Calculated properties

Formula  Case  Method  Remark  Result
α-cristobalite SiO2(101) with a single-silanol density of 4.9 nm⁻²  band of the antisymmetric Si-O stretch of O bonded to two Si (one mode per cell) at the reacting site before the step O-SiMe3* + AlMe3 → O-AlMe2* + SiMe4 (earlier: SiMe3(NMe2) binds at O-H and loses NMe2 as HNMe2), cell area 1.6 nm²  PBEsol  not checked against measurements; rough, from few k-points  absolute IR intensity A per cell (E ∥ surface, both directions summed) 12 km/mol
H-covered Ge(001)-2×1, with its top layer of Si  band of the bend of H bonded to two Si (mixed with the bend of SiH bonded to two Ge; the higher in wavenumber of 2 such; one mode per cell) at the reacting site after the step H* + H* → H2(g) (with both atoms from the first of two neighbouring top atoms that aren't dimerised (SiH-H and SiH-H); each site atom also has an outer H), cell area 2.6 nm²  r2SCAN+rVV10  not checked against measurements; the product may have lower forms  IR intensity per cell from the dynamic dipole normal to the surface 1.8 km/mol
Mo(110) with 0.5 ML O in threefold hollows, (2×1)  band of the rock of NH2 bonded to two Mo (mixed with the twist of NH2 bonded to two Mo; the lower in wavenumber of 2 such; one mode per cell) at the reacting site after the step NH3 → NH2* + H* (NH3 dissociates at a bond to H), cell area 1.1 nm²  PBEsol  not checked against measurements; the product may have lower forms  IR intensity per cell from the dynamic dipole normal to the surface 0.1 km/mol
β-Si3N4(0001) functionalized with OH at 6.0/nm² and NH at 6.0/nm²  band of the antisymmetric Hf-N stretch of N bonded to two C and Hf (mixed with the rock of CH3 bonded to N; symmetric N-C stretch of CH3 bonded to N; 2 modes per cell) at the reacting site after the step O-H* + Hf(NMe2)4 → O-Hf(NMe2)3* + HNMe2, cell area 1.5 nm²  r2SCAN+rVV10  not checked against measurements; the product may have lower forms  IR intensity per cell from the dynamic dipole normal to the surface 0.7 km/mol